First-principles data

When Ga2Al5P2As5 in R3m (-1.5% uniaxial strain along [1-100]) is calculated with PET-MAD-S 1.6 (machine-learned potential), the energy relative to the unstrained cell is 1.724 meV/atom and the uniaxial stress, positive in tension is -1.658 GPa.
We ran EAM (force field) on L10 NiCu in P4/mmm (-2.4% biaxial strain in the (001) plane, other dimensions held) and found that its energy relative to the unstrained cell is 15.12 meV/atom and its mean in-plane stress, positive in tension is -9.521 GPa.
We ran rigid-ion Morse (force field) on orthorhombic MgZn₂O₃ in Imm2 (+3% biaxial strain in the (001) plane) and found that its energy relative to the unstrained cell is 3.850 meV/atom and its mean in-plane stress, positive in tension is 1.550 GPa.
We ran DFT-LDA on rhombohedral Sb₂Te₃ (antimony telluride) in R3̄m (-0.75% uniaxial strain along [11-20]) and found that its energy relative to the unstrained cell is 0.302 meV/atom and its uniaxial stress, positive in tension is -0.410 GPa.
When rhombohedral ordered GaP₀.₆As₀.₄ in R3m (+0.5% uniaxial strain along [0001]) is calculated with CHGNet 0.3.0 (machine-learned potential), the energy relative to the unstrained cell is 0.110 meV/atom and the uniaxial stress, positive in tension is 0.320 GPa.
We ran PET-OMAD-S (machine-learned potential) on hexagonal Ta₂VN₃ in P6̄ (-0.8% uniaxial strain along [1-100]) and found that its energy relative to the unstrained cell is 0.628 meV/atom and its uniaxial stress, positive in tension is -2.711 GPa.
We ran MACE-MPA-0 (machine-learned potential) on monoclinic Au₅Cu₃Sn₈ in C2/m (+0.75% biaxial strain in the (001) plane) and found that its energy relative to the unstrained cell is 0.580 meV/atom and its mean in-plane stress, positive in tension is 0.554 GPa.
We ran bond-order (force field) on tetragonal Cd₃SeTe₂ in I4̄m2 (-3.6% uniaxial strain along [100]) and found that its energy relative to the unstrained cell is 5.707 meV/atom and its uniaxial stress, positive in tension is -1.559 GPa.
We ran GGA-PBEsol on rock-salt tin monosulfide (-1% biaxial strain in the (001) plane) and found that its energy relative to the unstrained cell is 2.893 meV/atom and its mean in-plane stress, positive in tension is -1.792 GPa.
When monoclinic ordered Ge₀.₂Si₀.₈ in Cm (+1% biaxial strain in the (100) plane, other dimensions held) is calculated with Tersoff (force field), the energy relative to the unstrained cell is 2.866 meV/atom and the mean in-plane stress, positive in tension is 2.184 GPa.
We ran r²SCAN on orthorhombic K₄ZnP₂ in C222₁ (+3% biaxial strain in the (001) plane) and found that its energy relative to the unstrained cell is 6.644 meV/atom and its mean in-plane stress, positive in tension is 1.151 GPa.
When orthorhombic ordered Sn₀.₅Ge₁.₅SiN₄ in Imm2 (+1% biaxial strain in the (001) plane) is calculated with PET-OMat-S (machine-learned potential), the energy relative to the unstrained cell is 2.340 meV/atom and the mean in-plane stress, positive in tension is 3.590 GPa.
We ran rigid-ion Morse (force field) on Mg2Zn3O5 in Cm (+2.4% biaxial strain in the (001) plane) and found that its energy relative to the unstrained cell is 4.162 meV/atom and its mean in-plane stress, positive in tension is 2.228 GPa.
We ran PBE+D3(BJ) on rhombohedral InSb₃S₆ in R3m (+6.75% shear strain between [11-20] and [1-100]) and found that its energy relative to the unstrained cell is 8.995 meV/atom and its shear stress is 1.808 GPa.
When monoclinic ordered ZnGe₀.₅Si₀.₅N₂ in P2₁ (-2% uniaxial strain along [100]) is calculated with GGA-PBE, the energy relative to the unstrained cell is 3.924 meV/atom and the uniaxial stress, positive in tension is -5.497 GPa.
We ran PET-MAD-S 1.6 (machine-learned potential) on orthorhombic ordered In₀.₇₅Al₀.₂₅P in Amm2 (-2% uniaxial strain along [010]) and found that its energy relative to the unstrained cell is 2.870 meV/atom and its uniaxial stress, positive in tension is -1.892 GPa.
We ran PET-OMat-S (machine-learned potential) on PtNiGeSi in Pm (+1.5% biaxial strain in the (001) plane) and found that its energy relative to the unstrained cell is 4.268 meV/atom and its mean in-plane stress, positive in tension is 3.050 GPa.
We ran r²SCAN on tetragonal ordered Ba₀.₅Sr₀.₅TiO₃ in P4/mmm (+3% shear strain between [110] and [001]) and found that its energy relative to the unstrained cell is 3.845 meV/atom and its shear stress is 3.475 GPa.
We ran MACE-MPA-0+D3(BJ) (machine-learned potential) on ScZnInO4 in R3m (+2% biaxial strain in the (0001) plane) and found that its energy relative to the unstrained cell is 8.715 meV/atom and its mean in-plane stress, positive in tension is 5.207 GPa.
When monoclinic HfCoNi₂Si₄ in Pm (+1% uniaxial strain along [100]) is calculated with MACE-MPA-0 (machine-learned potential), the energy relative to the unstrained cell is 0.433 meV/atom and the uniaxial stress, positive in tension is 1.058 GPa.
When AlBN2 in P3m1 (+1.5% shear strain between [1-100] and [11-20]) is calculated with PET-MAD-S 1.6 (machine-learned potential), the energy relative to the unstrained cell is 0.771 meV/atom and the shear stress is 2.028 GPa.
When CuPt-ordered GaP₀.₅As₀.₅ (+1.5% uniaxial strain along [11-20]) is calculated with PBEsol+D3(BJ), the energy relative to the unstrained cell is 1.835 meV/atom and the uniaxial stress, positive in tension is 1.819 GPa.
When tetragonal Hf₂AgCd in P4mm (+1.5% biaxial strain in the (001) plane) is calculated with PET-OMAD-S (machine-learned potential), the energy relative to the unstrained cell is 2.420 meV/atom and the mean in-plane stress, positive in tension is 1.200 GPa.
When cubic ordered SrZr₀.₅Ti₀.₅O₃ in Fm3̄m (-2% uniaxial strain along [001]) is calculated with MACE-MPA-0 (machine-learned potential), the energy relative to the unstrained cell is 4.737 meV/atom and the uniaxial stress, positive in tension is -5.803 GPa.